## a-GaZnO (Ga:Zn = 2:1), Ga atom (bonded to 4 O; 3.79 Å from the defect) at an O vacancy holding one H (charge +1; as H on metal; the missing O was bonded to 3 Ga; nearest metals Ga at 1.6 Å, Ga at 2.7 Å, Ga at 3.2 Å, Ga at 3.4 Å and Zn at 3.4 Å)
LAK on r2SCAN geometries results
remark: such values missed their lab check; a learned potential made the glass; the sign means little, as η is near 1
quadrupole coupling C_Q of ⁷¹Ga: 12.9 MHz

## a-InGaO (In:Ga = 1:5), Ga atom (bonded to 4 O at 1.80 to 1.88 Å) (the lower in coupling of 2 such), melt-quench model no. 7, without defects
LAK on r2SCAN geometries results
remark: such values missed their lab check; a learned potential made the glass
quadrupole coupling C_Q of ⁷¹Ga: -20.2 MHz

## a-InGaO (In:Ga = 1:1), Ga atom (bonded to 4 O at 1.78 to 1.88 Å), melt-quench model no. 8, without defects
r2SCAN with semicore states results
remark: such values missed their lab check; a learned potential made the glass
quadrupole coupling C_Q of ⁷¹Ga: -13.0 MHz

## a-GaZnO (Ga:Zn = 5:1), Ga atom (neighbours O at 1.87, 1.92 and 1.93 Å; H at 1.56 Å; nearest metal Ga at 3.04 Å; 1.56 Å from the defect) at an O vacancy with one H 2.9 Å away (charge -1; as H on metal; the missing O was bonded to 3 Ga; the metals nearest to the vacant site are Ga at 1.6 Å, Ga at 1.6 Å, Ga at 2.1 Å, Ga at 3.4 Å and Ga at 3.4 Å)
LAK on r2SCAN geometries results
remark: such values missed their lab check; a learned potential made the glass; metals trap two of the electrons
quadrupole coupling C_Q of ⁷¹Ga: -28.8 MHz
field-gradient asymmetry η: 0.57

## amorphous mixed oxide of indium, gallium and zinc in the atomic proportions 2:3:1, Ga atom (bonded to 5 O; 3.81 Å from the defect) at interstitial H (charge -1; as H on metal; nearest metals In at 1.7 Å, Zn at 2.7 Å, Zn at 2.9 Å, Ga at 3.3 Å and Ga at 3.8 Å)
r²SCAN results
remark: such values missed their lab check; a learned potential made the glass; usually not the lowest form at this charge; includes a lasting rearrangement of the glass
quadrupole coupling C_Q of ⁷¹Ga: 6.9 MHz
field-gradient asymmetry η: 0.86

## amorphous Ga-Zn oxide (Ga:Zn = 1:1), Ga atom (bonded to 4 O at 1.84 to 1.91 Å) (the lower in coupling of 2 such), defect-free, quenched sample 8
LAK on r2SCAN geometries results
remark: such values missed their lab check; a learned potential made the glass
quadrupole coupling C_Q of ⁷¹Ga: -22.0 MHz

## amorphous mixed oxide of indium, gallium and zinc in the atomic proportions 1:4:1, Ga atom (bonded to 5 O; 2.89 Å from the defect) at an O vacancy holding one H (charge -1; as H on metal; the missing O was bonded to 2 Ga; nearest metals Ga at 1.9 Å, Ga at 2.3 Å, Zn at 2.6 Å, Ga at 2.9 Å and Zn at 3.0 Å)
LAK on r2SCAN geometries results
remark: such values missed their lab check; a learned potential made the glass; metals trap two of the electrons, and in HSE06 such forms are almost never as stable as charge +1
quadrupole coupling C_Q of ⁷¹Ga: 10.1 MHz

## am-Ga<sub>2</sub>O<sub>3</sub>, Ga atom (bonded to 5 O at 1.88 to 2.01 Å), melt-quench model no. 6, without defects
LAK on r2SCAN geometries results
remark: such values missed their lab check; a learned potential made the glass
quadrupole coupling C_Q of ⁷¹Ga: 4.5 MHz

## a-InGaZnO<sub>4</sub> (low density, 5.24 g/cc), Ga atom (with a share of the trapped electrons; neighbours O at 1.85, 1.93 and 1.98 Å; nearest metal Ga at 2.55 Å; 1.46 Å from the defect) at an O vacancy (charge 0; the missing O was bonded to 2 Ga and 1 Zn; nearest metals Ga at 1.3 Å, Ga at 1.5 Å, Zn at 3.1 Å, Ga at 3.9 Å and In at 3.9 Å)
LAK on r2SCAN geometries results
remark: such values missed their lab check; a learned potential made the glass
quadrupole coupling C_Q of ⁷¹Ga: -27.5 MHz
field-gradient asymmetry η: 0.63

## a-InGaO (In:Ga = 1:2), Ga atom (bonded to 4 O; 1.79 Å from the defect) at an O vacancy (charge +2; the missing O was bonded to 1 In and 2 Ga; nearest metals Ga at 1.8 Å, In at 2.1 Å, Ga at 2.6 Å, Ga at 3.2 Å and In at 3.3 Å)
HSE06 on r2SCAN geometries results
remark: such values missed their lab check; a learned potential made the glass; includes a lasting rearrangement of the glass
quadrupole coupling C_Q of ⁷¹Ga: 20.5 MHz

## amorphous In-Ga-Zn oxide (In:Ga:Zn = 3:2:1), Ga atom (bonded to 5 O; 3.79 Å from the defect) at an O vacancy (charge +2; the missing O was bonded to 4 In; nearest metals In at 2.2 Å, In at 2.4 Å, In at 2.5 Å, In at 2.5 Å and In at 3.0 Å)
LAK on r2SCAN geometries results
remark: such values missed their lab check; a learned potential made the glass
quadrupole coupling C_Q of ⁷¹Ga: -16.0 MHz

## a-InGaO (In:Ga = 2:1), Ga atom (bonded to 4 O at 1.82 to 1.94 Å) (the lower in coupling of 2 such), melt-quench model no. 5, without defects
LAK on r2SCAN geometries results
remark: such values missed their lab check; a learned potential made the glass
quadrupole coupling C_Q of ⁷¹Ga: 14.1 MHz